DFT results

compound, case, functional, remark, enthalpy of mixing from the two-dimensional end members Al2TeSe and Ga2TeSe of the same structure type [meV atom⁻¹]
AlGaTeSe, 2D sheet, DFT (LDA), doubtful: the cell and its end members may not have kept one structure, -4.246